Computed values

At the HSE06 on r2SCAN+rVV10 geometries level, wurtzite ZnO with Na on 8.33% of the cation sites and Al on 8.33% of the cation sites (stress-free, one quasi-random Zn40Na4Al4O48 cell) (remark: this method missed its lab check) shows a theoretical electronic band gap (counting any defect levels) of 2.5 eV. According to HSE06 on r2SCAN+rVV10 geometries, wurtzite-type Al0.67Sc0.33N containing 4.17 at.% substitutional arsenic on an anion basis (zero stress, one Al32Sc16N46As2 special quasirandom structure (SQS)) (remark: this method missed its lab check) has a theoretical electronic band gap (counting any defect levels) of 3.2 eV. According to rev-vdW-DF2 with spin-orbit coupling, a 4-layer stack of GaSe in AbbA BccB CbbC BaaB stacking (sites lettered from the bottom, anions in capitals) (remark: not checked against measurements) has a theoretical electronic band gap of 1.0 eV. According to HSE06 on r2SCAN+rVV10 geometries, wurtzite ZnO with Li on 8.33% of the cation sites and Sc on 8.33% of the cation sites (stress-free, one quasi-random Zn40Li4Sc4O48 cell, lowest unconstrained path found for polarization reversal in 48 formula units) has a theoretical electronic band gap (at the transition state) of 2.7 eV. At the HSE06 on r2SCAN+rVV10 geometries level, Sc-substituted Pbca ZrO2 (antipolar orthorhombic), Sc/(all cations) = 12.5%, compensating O vacancy site fraction = 3.12% (in-plane cell vectors of the polar phase's (001) plane scaled by +2% biaxial strain, own orientation of lowest energy, one special quasi-random Zr28Sc4O62 cell) (remark: not checked against measurements) shows a theoretical electronic band gap (counting any defect levels) of 5.2 eV. According to rev-vdW-DF2, an AP-stacked bilayer of GaSe-structured InS with the AbbA BaaB stacking sequence (anion positions in capital letters, lowest atomic plane first) (remark: not checked against measurements) has a theoretical electronic band gap of 1.3 eV. At the HSE06 on r2SCAN+rVV10 geometries level, HfO2 in the tetragonal P42/nmc phase with 3.12% barium and 3.12% tungsten substitution on the cation sublattice (zero stress, one Hf30BaWO64 special quasirandom structure (SQS)) (remark: not checked against measurements; the tetragonal cell is distorted, and is tetragonal only on average) shows a theoretical electronic band gap (counting any defect levels) of 4.3 eV. According to HSE06 on r2SCAN+rVV10 geometries, a bilayer of GaSe-type Ga2SeTe (Se-Ga-Ga-Te from the bottom) on ZrSe2 in AbC AccA stacking (sites labeled bottom to top, uppercase for anions and lowercase for cations, strained to the same lattice parameter) (remark: not checked against measurements) has a theoretical electronic band gap of 0.7 eV.